First-principles data

* MgV2Ir3 (P4/mmm), (1 0 1) face, 8.2 Å film: HSE work function 4.28 eV
* Pd2AuZn (P4/mmm): r2SCAN+SOC DOS within ~0.4 eV of EF 0.260 states/eV per atom
* Ca2Pd4CuAs3 (P-4m2), neutral Pd vacancy (site 1 of 3), 30-atom cell, from the pure elements: r²SCAN defect formation enthalpy ΔHf 1.04 eV
* Hf7TiC2N2 (Pmm2), Zr substituting for Hf (site 4 of 5), 1 in 21: HSE DOS within ~0.4 eV of EF 0.362 states/eV per atom
* TiIr2In (I4/mmm), hafnium at the titanium position (Hf_{Ti}), 20% Hf: HSE DOS within ~0.4 eV of EF 0.215 states/eV per atom
* YSi2 (yttrium disilicide), (10-11) slab, about 8 Å thick, with Sn for the outermost Si: N12 work function 3.66 eV
* La2CuZn4Ga3 (C222), lithium at the zinc position (Li_{Zn}) (site 3 of 3), 1 in 12: r²SCAN DOS within ~0.4 eV of EF 0.423 states/eV per atom
* TiCo3Al2 (Cmmm), (010) surface, 18.3 Å film: GGA-PBEsol surface energy γ 2.29 J m⁻²
* Ga2Se3 (I41md), Sb substituting for Se (3-fold site), 1 in 24: r2SCAN+rVV10 substitutional energy 2.12 eV
* Ti2S3 (R-3), Cl substituting for S, 1 in 18: GGA-PBEsol substitutional energy 0.09 eV
* nevskite (bismuth monoselenide), cadmium at the bismuth position (Cd_{Bi}) (site 2 of 3), 1 in 18: optB86b-vdW theoretical energy gap between occupied and unoccupied states 0.000 eV
* ordered W0.5Mo1.5CuAl5 (Cmmm), neutral molybdenum antisite on the aluminum site (Mo_{Al}) (next to 6 Al, 2 Cu, 2 Mo and 2 W), 32-atom cell: GGA-PBEsol DOS within ~0.4 eV of EF 0.343 states/eV per atom
* ordered Cd0.2Zn0.8Se0.2Te0.8 (Imm2): rev-vdW-DF2 mh* (harmonic average over directions) 0.176 m_0
* Au13Cu3 (Amm2): r²SCAN a-axis lattice constant 7.732 Å, lattice parameter b 8.230 Å, c-axis length 8.326 Å
* AuSnAs (P3m1), (11-20) face, 5.9 Å film: r²SCAN DOS within ~0.2 eV of EF 0.267 states/eV per atom
* UO2F2 (uranium difluoride dioxide) (R-3m), 2D sheet, 2 layers: r2SCAN+D3(BJ) ionization potential 9.16 eV
* Nb2V3Rh (P6_3/mmc), molybdenum at the vanadium position (Mo_{V}), 5.56% Mo: r²SCAN a-axis lattice constant 5.015 Å, c-axis length 8.374 Å, mean dopant-site bond length (CN = 6) 2.557 Å, change in cell volume per atom 0.536 %
* Ag2ZnAsS4 (I-4), neutral Ag-on-As antisite, 32-atom cell: r²SCAN DOS within ~0.4 eV of EF 0.228 states/eV per atom
* Fe2Pt (I41/amd), (001) surface, 22.6 Å film: GGA-PBEsol nearest-neighbor distance averaged over all atoms 2.570 Å, geometric slab thickness excluding atomic radii 20.57 Å, shortest interatomic distance 2.485 Å
* Ti6CSb2 (Fm-3m), (1 1 1) face, 19.1 Å film: r2SCAN+D3(BJ)+SOC DOS within ~0.2 eV of EF 0.957 states/eV per atom
* Zr5Pt3 (P-4m2): r²SCAN DOS within ~0.4 eV of EF 0.701 states/eV per atom
* RuB (ruthenium monoboride) (Immm): BLYP DOS within ~0.4 eV of EF 0.338 states/eV per atom
* Y3Se2 (R-3c): rMS-RPBEl DOS within ~0.2 eV of EF 0.778 states/eV per atom
* KCr4O8 (I4/m), neutral Cr vacancy, 26-atom cell, from the pure elements: SOGGA (remark: doubtful: it includes the strain energy of another functional's geometry) defect formation enthalpy ΔHf 5.28 eV
* Mo3S5Te, sheet: r²SCAN (remark: doubtful) conduction band minimum below the vacuum level 3.64 eV
* Sc5CSe4 (I4/m), neutral C interstitial, 30-atom cell: BEEF-vdW DOS within ~0.4 eV of EF 0.425 states/eV per atom
* ordered Mg0.5Cd0.5O (Pmmn), (0 1 0) face, 6.7 Å film: r2SCAN+D3(BJ) theoretical Eg 1.90 eV
* ZrAu3 (Pmmn), (1 0 0) face, 9.6 Å film: r2SCAN+SOC theoretical Eg 0.00 eV
* wurtz-stannite MgCu2SiS4, rhodium at the copper position (Rh_{Cu}), 1 in 8: r²SCAN total magnetization of the cell 2 μB, largest local magnetic moment (spin contribution) 1.213 μB
* WMn4Al (F-43m), rhenium at the manganese position (Re_{Mn}), 1 in 16: r²SCAN (remark: doubtful: it includes the strain energy of another functional's geometry) substitutional energy -0.09 eV
* SrCa2Zn2 (C2/m), barium at the strontium position (Ba_{Sr}), 1 in 5: HISS DOS within ~0.4 eV of EF 0.669 states/eV per atom
* BiSe2 (P-1): HSE06+D3 (remark: doubtful) theoretical Eg 1.13 eV